Calculated properties

We ran r2SCAN + SOC on C10H10F2O4S2 (P-1) and found that its VB spin splitting is 0.00 meV, its α (VB spin splitting) is 0.00 eV Å, its energy separation of the spin-split conduction bands is 0.00 meV and its conduction-band spin-splitting coefficient α is 0.00 eV Å.
We ran r2SCAN + SOC on cubic Ca4As2Se (Fd-3m, #227) and found that its VB spin splitting is 0.00 meV, its α (VB spin splitting) is 0.00 eV Å, its energy separation of the spin-split conduction bands is 0.00 meV and its conduction-band spin-splitting coefficient α is 0.00 eV Å.